{"compound": "Ge2Bi3SbTe8", "space_group": "Cm", "method": "rev-vdW-DF2", "average distance between Sb and its 6 nearest neighbours [Å]": 3.113, "average distance between Bi and its 6 nearest neighbours [Å]": 3.158}
{"compound": "WNi7", "space_group": "P-6m2", "system": "Co substituting for Ni (site 3 of 3), 1 in 21", "method": "r2SCAN+rVV10", "density of states within about 0.4 eV of the Fermi energy [states/eV per atom]": 1.268}
{"compound": "Ag3Te", "space_group": "P63/mmc, No. 194", "system": "(0001) surface, 9.5 Å thick film", "method": "r²SCAN", "average nearest-neighbour interatomic distance [Å]": 2.891, "height difference between the highest and lowest nuclei in the film [Å]": 7.040, "closest atom–atom distance [Å]": 2.832}
{"compound": "monoclinic NaSbS2", "system": "(001) surface, 8.5 Å thick film", "method": "DFT-LDA", "EA [eV]": 4.19}
{"compound": "full-Heusler LiRhGa2", "method": "r2SCAN+rVV10+SOC", "density of states within about 0.4 eV of the Fermi energy [states/eV per atom]": 0.337}
{"compound": "ordered Al0.75Ga0.25P0.75Sb0.25", "space_group": "Amm2, No. 38", "method": "vdW-DF3-opt1", "conduction-band effective mass [m₀]": 0.31}
{"compound": "Nb4W3Mo4", "space_group": "C2/m, No. 12", "system": "(110) surface, 13.3 Å thick film", "method": "HISS", "workfunction [eV]": 4.35}
{"compound": "In3N2P", "space_group": "Imm2, No. 44", "system": "(100) surface, 5.6 Å thick film", "method": "GGA-PBEsol", "calculated minimum direct band gap [eV]": 0.836}
{"compound": "CaZr2TeO8", "space_group": "Cmmm, No. 65", "method": "r²SCAN", "E_form [eV/atom]": -2.80}
{"compound": "HfZrSnN", "space_group": "P-6m2, No. 187", "system": "point defect Zr_{Hf}[0], 32-atom cell, μi = μi(pure element)", "method": "SevenNet-0 (machine-learned potential)", "defect formation energy [eV]": -0.03}
{"compound": "PdAu2Cu2Zn2", "space_group": "C2/m, No. 12", "method": "r²SCAN", "closest atom–atom distance [Å]": 2.623}
{"compound": "Sc2Cr2CSi2", "space_group": "C2/m", "system": "(100) surface, 4.2 Å film", "method": "HSE", "remark": "doubtful", "workfunction [eV]": 3.74}
{"compound": "Al6AsSb5", "space_group": "Pmm2, No. 25", "system": "point defect V_{Sb}[0] (site 2 of 3), 48-atom simulation cell", "method": "HSE", "calculated widest DOS gap near the Fermi level EF [eV]": 0.715, "calculated gap between the highest occupied and lowest unoccupied levels [eV]": 0.000}
{"compound": "HoIn3", "space_group": "Pm-3m, No. 221", "method": "SevenNet-0 (machine-learned potential)", "E_form [eV/atom]": -0.41}
{"compound": "KScTi2O6", "space_group": "C2/c, No. 15", "system": "(001) surface, 11.7 Å thick film", "method": "WC", "E_vac − E_VBM [eV]": 5.82}
{"compound": "MoCu3Te4", "space_group": "P-43m, No. 215", "system": "point defect Se_{Te}, on 1 of 16 sublattice sites", "method": "SG4", "density of states within about 0.4 eV of the Fermi energy [states/eV per atom]": 0.638}